Computed values

Ni_2 on the α-cristobalite SiO2(101) surface, surface F concentration 4.9 nm⁻², before reaction with the surface
functional: r²SCAN+rVV10
remark: this method missed its lab check; rests on an intact structure that is metastable against reacting with the surface; the flat form isn't level
energy of the heaped or upright form less the flat-lying form: 0.28 eV

4H-SiC, N–F defect pair (N_C–F_i), 4H polytype, charge +1, spin 1/2, on the quasi-cubic site of C, about Cs symmetry, nucleus: C with 4 Si at 1.87 to 1.89 Å, 4.31 Å from the atom with the most spin
functional: PBEsol on HSE06 geometries
remark: this charge is never the stable one
¹³C isotropic hyperfine parameter a_iso: 4.53 MHz
anisotropic ¹³C HFC A_aniso (A∥ = A_iso + 2A_aniso): 0.20 MHz
net spin within the atom's Voronoi cell: 0.001 electrons

germanium–bismuth neutral-atom pair in isolation, lowest-energy electronic solution found, head-on encounter, energy as ECM
functional: scalar-relativistic CCSD(T)
remark: not checked against measurements; lacks spin-orbit coupling, which matters here
minimum internuclear distance at a collision energy of 1 eV: 1.939 Å
minimum internuclear distance at a collision energy of 3 eV: 1.851 Å
minimum internuclear distance at a collision energy of 10 eV: 1.673 Å
minimum internuclear distance at a collision energy of 30 eV: 1.448 Å
minimum internuclear distance at a collision energy of 100 eV: 1.177 Å

amorphous InGaZnO_x (In/Ga/Zn molar ratio 4/2/3), In atom (neighbours O at 2.11, 2.16, 2.18 and 2.28 Å; nearest metal In at 3.16 Å; 3.2 Å from the defect) with the most spin in its sphere at an O vacancy (charge +1; the missing O was bonded to 2 In and 2 Zn; nearest metals In at 2.0 Å, Zn at 2.2 Å, Zn at 2.6 Å, In at 3.2 Å and In at 3.5 Å)
functional: HSE06 on r²SCAN geometries
remark: not checked against measurements; a learned potential made the glass; it may ionize in a larger cell; this method's Ga and In couplings were 30 to 70% too small in two measured radicals; the isotropic part lacks core polarization; this form is never the stable one in HSE06
isotropic hyperfine constant A_iso of ¹¹⁵In: 4141 MHz
A_min(¹¹⁵In) (hyperfine principal value of smallest magnitude): 4098 MHz
intermediate-magnitude principal value of the ¹¹⁵In hyperfine tensor: 4110 MHz
¹¹⁵In hyperfine interaction along the principal axis of strongest coupling: 4217 MHz

the gas-phase ion-pair formation e⁻ + PCl2(OiPr) → PCl2⁻ + OiPr⁺ (rearranged) + e⁻
functional: ωB97M-V//ωB97X-D3(BJ)
remark: not checked against measurements
Eth (thermochemical, 0 K): 7.80 eV

diamond cubic Si (Fd-3m), H–O defect pair (H_i–O_i), charge -1, Cs symmetry, local vibrational mode: the highest of 5, mainly a stretch of Si-H
functional: DFT (r2SCAN)
remark: the neighbours' giving way would lower it by roughly 2%
single-mode anharmonic fundamental ν01: 1281 cm^-1
ν_anh(0→2): 2470 cm^-1
anharmonically corrected fundamental band position after H-to-D exchange: 936 cm^-1
anharmonic isotopic frequency ratio ν_H/νD: 1.368
(ν_anh − ν_harm)/ν_harm: -7.2 %

O vacancy in the vicinity of the a-InGaZn4O7/a-HfO2 interface, 2.0 Å into the amorphous InGaZn4O7 from interface 2, total charge +2, reaction: H in the O vacancy + H on a nearby anion → the vacancy + H2
functional: HISS + transition-state theory with a kT/h prefactor
remark: one path at one site in one model; the H2 is bound to the site; not checked against measurements
common logarithm of the forward rate coefficient in s⁻¹, with zero-point correction, at 125 °C: -8.6
common logarithm of the forward rate coefficient in s⁻¹, with zero-point correction, at 400 °C: 0.4
log10(k_rev/s⁻¹) with zero-point energy correction at 125 °C: 3.7
log10(k_rev/s⁻¹) with zero-point energy correction at 400 °C: 7.7

gas-phase reaction InMe2(NMe2) → InHMe2 + MeN=CH2
functional: transition-state theory on PBE0-D3(BJ)
remark: not checked against measurements
base-10 logarithm of the high-pressure limiting rate constant (in s⁻¹) at 200 °C: -2.3
base-10 logarithm of the high-pressure limiting rate constant (in s⁻¹) at 300 °C: 0.5
base-10 logarithm of the high-pressure limiting rate constant (in s⁻¹) at 400 °C: 2.5

fcc Ir(100) with an ordered adlayer of one O atom per primitive surface cell, primitive surface cell
functional: LAK + Boltzmann transport
remark: the same calculation in r2SCAN missed its lab check; the layer's order was imposed; the layer has no moiré or disorder to scatter from
degree of diffuse electron scattering, 1 - p (0 when purely specular): 0.200
surface-scattering contribution to the resistivity–thickness product per surface, thick-film limit: 1.50 μΩ cm nm

Al (Fm-3m), free-standing 1.84 nm thick (111) film, conduction along [10-1] at 300 K, 8 atomic planes thick
functional: RPBE on rescaled r²SCAN geometries
remark: not checked against measurements
ballistic conductance per unit width at E − EF = -0.2 eV: 28.8 G₀/nm
ballistic conductance per unit width at E − EF = -0.1 eV: 29.2 G₀/nm
ballistic conductance per unit width at E − EF = +0.1 eV: 28.6 G₀/nm
ballistic conductance per unit width at E − EF = +0.2 eV: 28.3 G₀/nm

Ge(100)-2×1:H, with a single H on every dimer atom, reaction Ge-H* + GeH4 → Ge-GeH3* + H2, supercell area 1.28 nm², p_gas = 10 Pa
functional: transition-state theory on ωB97M-V//r²SCAN+rVV10
remark: not checked against measurements; other bonds change too
log10 of the desorption rate constant of the gaseous product in s⁻¹ at 250 °C: 12.1

Al(N(CH3)2)(CH3O)* decomposition to Al(N(CH3)2)* and CH3O* on aluminum-terminated Al3Ta(110)
functional: harmonic transition-state theory on optB88-vdW//rev-vdW-DF2
remark: the same calculation in rev-vdW-DF2 missed its lab check on barriers
base-10 logarithm of the forward reaction rate constant in s⁻¹ at 200 °C: 6.2
base-10 logarithm of the forward reaction rate constant in s⁻¹ at 300 °C: 7.3
base-10 logarithm of the forward reaction rate constant in s⁻¹ at 400 °C: 8.0
base-10 logarithm of the per-site reverse rate constant in s⁻¹ at 300 °C and unit coverages: 11.9

amorphous In-Ga-Zn oxide (In:Ga:Zn = 10:1:1), O atom (of those within 4 Å) whose 1s level changes most at an O vacancy holding one H (charge +1)
functional: LAK ΔSCF on r²SCAN geometries
remark: not checked against measurements; a learned potential made the glass; without the cell's charged background, about 0.2 eV higher per unit of positive charge
mean O 1s binding energy of 12 sites minus that of all O atoms in the defect-free film: 0.32 eV
ΔBE(O 1s) relative to the O mean in the defect-free film (min of 12 sites): -0.20 eV
maximum ΔEB(O 1s) over 12 sites, referenced to the mean for O in the defect-free film: 0.88 eV
mean O 1s binding energy of the 3 sites bound to 3 In minus that of all O atoms in the defect-free film: 0.11 eV
mean O 1s binding energy of the 3 sites bound to 4 In minus that of all O atoms in the defect-free film: 0.19 eV

2H-MoS2 (P63/mmc), Co interstitial
functional: hybrid DFT (HSE06)
remark: a lower state may be missing; this method missed its lab check on levels
photoluminescence linewidth at 300 K for recombination of a valence-band hole with the defect in charge state 0: 0.19 eV

elementary step CH3CH(CH3)NCHCHNC(CH3)CH3* → CH3CH(CH3)NCHCHNC(CH2)CH3* + H* at the Ni/Si-terminated (111) surface of NiSi
functional: optB88-vdW//rev-vdW-DF2
remark: not checked against measurements; the surface itself rearranges
ΔEr (each adsorbed species calculated separately): -0.93 eV

sublimation 1/2 Ga2(NHtBu)2Cl4(s) → GaC4Cl2H10N(g), molecular solid, space group: P21/c, formula units per primitive cell: 2
functional: rev-vdW-DF2
remark: this method missed its lab check on differences between like compounds; probably too high, as the crystal has no thermal expansion or disorder; a very soft mode may overstate the entropy and pressure
entropy of sublimation at 298 K and 1 bar: 229 J/(mol K)

polar orthorhombic (Pca21) HfO2 with Sr on 3.12% of the cation sites and compensating vacancies on 1.56% of the O sites, stress-free, one quasi-random Hf31SrO63 cell, lowest unconstrained path found for polarization reversal in 32 formula units
functional: r²SCAN+rVV10
remark: not checked against measurements
energy barrier to polarisation reversal, ΔEb: 56.1 meV per formula unit

slab model of the monoclinic ZrO2 (111) surface (P21/c, free-standing, 5 cation layers), substitutional NH on O sites, 2 per side per 49 Å² cell
functional: PBEsol on r²SCAN+rVV10 geometries
remark: not checked against measurements
surface formation energy (mean of both faces, relative to the crystal and free NH3 and H2O at 0 K): 1.9 J/m^2
formation energy relative to bulk monoclinic P21/c and gas-phase NH3 and H2O at 0 K: 572.1 meV per cation
reaction energy relative to the bare film per O replaced by NH, with NH3 consumed and H2O released (negative if favorable): 0.882 eV

hydroxylated (-111) surface of monoclinic HfO2 with 2.3 terminal and 2.3 bridging OH groups per nm², surface Hf atom (bonded to 6 O and H; 1.9 Å below the adsorbate-free surface's top heavy atom; one of 2 alike) beside reacted B2H6 (rearranged), adsorption density 0.76 nm⁻²
functional: PBEsol ΔSCF on r²SCAN+rVV10 geometries
remark: its lab check passed, but had no case like this; its calibration, in a metal, may not carry over; other products may be lower; less sure for a transition metal in a compound
Hf 4f7/2 XPS binding energy referred to the vacuum level of the surface before adsorption and calibrated to a single measured peak: 21.04 eV

Si dangling bond (backed by two O and one Si) with P in place of the Si near the interface of SiO2 on Si0.75Ge0.25(110) strained to Si, distance from interface 1 into the amorphous SiO2: 1.4 Å
functional: hybrid DFT (HSE06)
remark: one site in one model
total spin magnetisation in charge state 0: 0.00 μ_B
d_min of the P atom (bond to O, q = 0): 1.611 Å
IAO partial charge on P (charge state 0): 0.93 e

beta-Si3N4, C–H defect pair (C_Si–H_i), N↑ − N↓ equivalent to 1 μB at q = -2 and 0 μB at q = -3, higher-lying local minimum at q = -3
functional: HISS
remark: it has rearranged away from the named sites; one charge is never the lowest (negative U); such values missed their lab check
photoluminescence linewidth at 0 K for recombination of a valence-band hole with the defect in charge state -3: 0.83 eV

bare (111)-oriented copper surface, ordered monolayer of the thiol C12H23F3S (R-SH → RS* + ½ H2, R = 12,12,12-trifluorododecyl)
functional: r²SCAN+rVV10 on rev-vdW-DF2 geometries
remark: this kind of calculation missed its lab check; without the metal adatoms that real thiolates bind
surface coverage that minimizes the energy per molecule (out of 3.04, 3.64 and 4.55): 3.04 molecules/nm²

PtAl2 (Fm-3m), (100) surface, outer planes as cut: Al2/Pt/Al2/Pt at depths of 0.0/1.5/3.0/4.4 Å
functional: r²SCAN+rVV10//rev-vdW-DF2
remark: not checked against measurements
surface formation energy (at mid-range chemical potentials): 1.8 J/m^2

tBuCOOH adsorbed on bare monoclinic WO3(001), coverage 0.92 per nm², intact
functional: RPBE-D3//r²SCAN+rVV10
adsorbate binding energy Eb (more negative = stronger binding): -0.96 eV